According to r2SCAN, Sc3GeTe2 (space group C2/c) has a ⟨V_Bader⟩(Sc) of 12.2 Å³, a ⟨V_Bader⟩(Ge) of 33.2 Å³ and a ⟨V_Bader⟩(Te) of 37.2 Å³.
According to r2SCAN, La3Ga4Ge4 (space group Immm) has a ⟨V_Bader⟩(La) of 24.1 Å³, a ⟨V_Bader⟩(Ga) of 20.2 Å³ and a ⟨V_Bader⟩(Ge) of 24.0 Å³.
At the r2SCAN level, Ir5NiSc2B2 (space group P4/mbm) shows a ⟨V_Bader⟩(Sc) of 9.2 Å³, a ⟨V_Bader⟩(Ni) of 10.3 Å³, a ⟨V_Bader⟩(Ir) of 17.8 Å³ and a ⟨V_Bader⟩(B) of 6.4 Å³.
According to r2SCAN, Ag2SbTeSe4 (space group C2/c) has a ⟨V_Bader⟩(Ag) of 19.9 Å³, a ⟨V_Bader⟩(Sb) of 22.7 Å³, a ⟨V_Bader⟩(Te) of 27.0 Å³ and a ⟨V_Bader⟩(Se) of 26.2 Å³.
According to r2SCAN, Zn2Rh4HfGe (space group P4/mmm) has a ⟨V_Bader⟩(Hf) of 12.0 Å³, a ⟨V_Bader⟩(Rh) of 16.8 Å³, a ⟨V_Bader⟩(Zn) of 11.0 Å³ and a ⟨V_Bader⟩(Ge) of 12.6 Å³.
According to r2SCAN, OsK3Rb2O6 (space group C2/m) has a ⟨V_Bader⟩(Rb) of 24.2 Å³, a ⟨V_Bader⟩(K) of 20.3 Å³, a ⟨V_Bader⟩(Os) of 9.8 Å³ and a ⟨V_Bader⟩(O) of 15.7 Å³.
At the r2SCAN level, U3MgRb4O12 (space group Im-3m) shows a ⟨V_Bader⟩(Rb) of 21.8 Å³, a ⟨V_Bader⟩(Mg) of 5.9 Å³, a ⟨V_Bader⟩(U) of 14.0 Å³ and a ⟨V_Bader⟩(O) of 14.8 Å³.
According to r2SCAN, Au4MgCa2Sr (space group R-3m) has a ⟨V_Bader⟩(Sr) of 19.3 Å³, a ⟨V_Bader⟩(Ca) of 13.6 Å³, a ⟨V_Bader⟩(Mg) of 7.1 Å³ and a ⟨V_Bader⟩(Au) of 33.8 Å³.
According to r2SCAN, AuV4GeN2 (space group P-6m2) has a ⟨V_Bader⟩(V) of 9.2 Å³, a ⟨V_Bader⟩(Au) of 21.4 Å³, a ⟨V_Bader⟩(Ge) of 18.8 Å³ and a ⟨V_Bader⟩(N) of 10.0 Å³.
According to r2SCAN, PtRhNiMo (space group I-4m2) has a ⟨V_Bader⟩(Mo) of 12.6 Å³, a ⟨V_Bader⟩(Ni) of 10.8 Å³, a ⟨V_Bader⟩(Rh) of 14.5 Å³ and a ⟨V_Bader⟩(Pt) of 16.8 Å³.
At the r2SCAN level, Ge2TeSe (space group R-3m) shows a ⟨V_Bader⟩(Ge) of 19.2 Å³, a ⟨V_Bader⟩(Te) of 32.2 Å³ and a ⟨V_Bader⟩(Se) of 26.9 Å³.
According to r2SCAN+rVV10, Bi2RhLa (space group I4/mmm) has a ⟨V_Bader⟩(La) of 22.7 Å³, a ⟨V_Bader⟩(Rh) of 20.6 Å³ and a ⟨V_Bader⟩(Bi) of 31.4 Å³.
At the r2SCAN+rVV10 level, VCsS2 (space group C2/c) shows a ⟨V_Bader⟩(Cs) of 37.9 Å³, a ⟨V_Bader⟩(V) of 11.1 Å³ and a ⟨V_Bader⟩(S) of 33.9 Å³.
At the r2SCAN+rVV10 level, (O2)Bi2F7 (space group C2/m) shows a ⟨V_Bader⟩(Bi) of 16.2 Å³, a ⟨V_Bader⟩(O) of 14.9 Å³ and a ⟨V_Bader⟩(F) of 16.1 Å³.
At the r2SCAN+rVV10 level, TlAsS2 (space group P2_1/c) shows a ⟨V_Bader⟩(Tl) of 29.5 Å³, a ⟨V_Bader⟩(As) of 20.0 Å³ and a ⟨V_Bader⟩(S) of 26.8 Å³.
According to r2SCAN, K3NbF8 (space group P63mc) has a ⟨V_Bader⟩(K) of 18.6 Å³, a ⟨V_Bader⟩(Nb) of 8.4 Å³ and a ⟨V_Bader⟩(F) of 14.8 Å³.